Calculated properties

| compound | symmetry | case | functional | work function [eV] |
|---|---|---|---|---|
| SrRhSn | P4/nmm | (100) surface, 13.4 Å film | WC | 3.12 |
| YScRhPt | P4mm | (110) surface, 9.4 Å film | r2SCAN+SOC | 3.62 |
| Y7Pd2Se2 | Imm2 | (010) surface, 7.6 Å film | hybrid DFT (HSE06) | 3.55 |
| Sr₂PtZn | P2₁/m | (100) surface, 17.3 Å film | hybrid DFT (HSE06) | 2.93 |